## In on Sn's site in free-standing monolayer 1T-SnSe2
dielectric-dependent range-separated hybrid r²SCAN results
remark: one charge is never the lowest in HSE06 (negative U); such values missed their lab check
(0/+) donor level above the valence band: 1.06 eV
(0/+) donor level below the conduction band: 1.30 eV
defect level ε(+1/0) with respect to the vacuum level: -5.98 eV
(-/0) acceptor level above the valence band: 0.87 eV
(-/0) acceptor level below the conduction band: 1.49 eV
defect level ε(0/-1) with respect to the vacuum level: -6.18 eV

## zincblende Ge$_{0.5}$Si$_{0.5}$, substitutional boron on the silicon site
r²SCAN with HSE06 band edges + a hydrogenic model with r²SCAN's band mass results
remark: this method missed its lab check
(-/0) acceptor level above the valence band: 0.03 eV
(-/0) acceptor level below the conduction band: 1.06 eV

## monoclinic ordered Hf$_{0.5}$Zr$_{0.5}$O$_{2}$ (#7), substitutional titanium on the hafnium site, chemically ordered alloy, most stable configuration at every charge state
HSE results
remark: not checked against measurements
(-/0) acceptor level above the valence band: 3.71 eV
pressure coefficient of the (0/-1) transition level relative to the valence band maximum: 17 meV/GPa
pressure derivative of the (0/-1) level depth below the conduction-band minimum: -6 meV/GPa

## Ge-I, copper substitutional, M$_{tot}$ = 1 μ_B at q = -2, M$_{tot}$ = 0 μ_B at q = -3
HSE results
(3-/2-) triple acceptor level above the valence band: 0.60 eV
(3-/2-) triple acceptor level below the conduction band: 0.19 eV

## rutile GeO2 (P42/mnm), F on O's site next to a vacancy of O, in its lowest form at each charge
r²SCAN results
remark: one charge would lose its carrier to a band; not checked against measurements
(0/+) donor level above the valence band: 2.75 eV
pressure coefficient of the (+1/0) transition level relative to the valence band maximum: 34 meV/GPa
pressure derivative of the (+1/0) level depth below the conduction-band minimum: 17 meV/GPa

## 2H-WSe$_{2}$, substitutional erbium on the tungsten site
r²SCAN+rVV10 with HSE06 band edges results
remark: the carriers may be the host's own; this method missed its lab check; 4f levels left out
(-/0) acceptor level above the valence band: 0.43 eV
(-/0) acceptor level below the conduction band: 1.07 eV
(2-/-) double acceptor level above the valence band: 0.83 eV
(2-/-) double acceptor level below the conduction band: 0.67 eV

## α-Al$_{2}$O$_{3}$ (#167), substitutional phosphorus on the oxygen site, M$_{tot}$ = 1 μ_B at q = +4, M$_{tot}$ = 0 μ_B at q = +3
r²SCAN results
remark: it has rearranged away from the named sites; an unsure charge correction; this method missed its lab check
(3+/4+) transition level above the valence band: 2.25 eV
(3+/4+) transition level below the conduction band: 4.91 eV

## free-standing 2H-phase MoTe$_{2}$ monolayer with one Te atom replaced by CO
dielectric-dependent range-separated hybrid r²SCAN results
remark: the defect holds the carrier little better than the perfect sheet does; such values missed their lab check
(2-/-) double acceptor level above the valence band: 1.88 eV
(2-/-) double acceptor level below the conduction band: 0.02 eV
defect level ε(-1/-2) with respect to the vacuum level: -3.52 eV

## As on Se's site in free-standing monolayer 1T-ZrSe2
HSE results
remark: depends on the cell's size; such values missed their lab check
(+/2+) double donor level above the valence band: -0.14 eV
(+/2+) double donor level below the conduction band: 1.35 eV
defect level ε(+2/+1) with respect to the vacuum level: -6.32 eV

## N on O's site in amorphous Ga2O3, at an O site originally bonded to Ga at 1.81 Å, Ga at 1.87 Å, Ga at 1.92 Å
r²SCAN results
remark: a learned potential made the glass; not checked against measurements, and a related check on crystals missed; one site in one model
(-/+) transition level above the valence band: 0.93 eV

## molybdenite (MoS$_{2}$) (#194), iron interstitial
HSE results
remark: a lower state may be missing; less sure for a partly filled d or f shell; this method missed its lab check
(+/2+) double donor level above the valence band: 0.46 eV
(+/2+) double donor level below the conduction band: 0.98 eV
(0/+) donor level above the valence band: 1.22 eV
(0/+) donor level below the conduction band: 0.22 eV

## monoclinic ZrO2 (P21/c), Cl on O's site, in its lowest form at each charge
HSE results
remark: not checked against measurements
(-/0) acceptor level above the valence band: 5.13 eV
pressure coefficient of the (0/-1) transition level relative to the valence band maximum: 7 meV/GPa
pressure derivative of the (0/-1) level depth below the conduction-band minimum: -11 meV/GPa

## zincblende AlP, oxygen interstitial
DD-RSH-CAM results
remark: a lower state may be missing; this method missed its lab check
(2-/0) transition level above the valence band: 1.89 eV
(2-/0) transition level below the conduction band: 0.60 eV

## In adatom on freestanding monolayer 1T-PtSe$_{2}$
dielectric-dependent range-separated hybrid r²SCAN results
remark: such values missed their lab check
(0/+) donor level above the valence band: 1.61 eV
(0/+) donor level below the conduction band: 0.87 eV
defect level ε(+1/0) with respect to the vacuum level: -4.84 eV
(-/0) acceptor level above the valence band: 2.37 eV
(-/0) acceptor level below the conduction band: 0.10 eV
defect level ε(0/-1) with respect to the vacuum level: -4.07 eV

## 2H-WS2 (P63/mmc), P on W's site
r²SCAN+rVV10 with HSE06 band edges results
remark: this method missed its lab check
(-/0) acceptor level above the valence band: 0.40 eV
(-/0) acceptor level below the conduction band: 1.18 eV

## rhombohedral ZnInGaO$_{4}$ (#160), substitutional phosphorus on the gallium site
DD-RSH-CAM + a hydrogenic model with r²SCAN's band mass results
remark: the host's gap may be too wide
(+/2+) double donor level above the valence band: 4.36 eV
(+/2+) double donor level below the conduction band: 0.11 eV
(0/+) donor level above the valence band: 4.44 eV
(0/+) donor level below the conduction band: 0.03 eV